r2SCAN predicts that N at an interstitial site in Ni<sub>3</sub>Hf<sub>2</sub> (Cmcm) (remark: in a cell of 20 atoms) has a single-atom nitrogen binding energy in the host of 2.30 eV and an effective volume of one added nitrogen atom of 4.0 Å3.
r2SCAN gives N at an interstitial site in Ni<sub>2</sub>ZrSc<sub>2</sub> (C2/m) a single-atom nitrogen binding energy in the host of 3.84 eV, an effective volume of one added nitrogen atom of -3.0 Å3 and a net cell magnetic moment change ΔM for one added N atom of -0.06 Bohr magnetons.
r2SCAN gives interstitial N in Ca43Sc6Al17 (P1) a single-atom nitrogen binding energy in the host of 4.49 eV, an effective volume of one added nitrogen atom of -3.8 Å3 and a net cell magnetic moment change ΔM for one added N atom of 4.24 Bohr magnetons.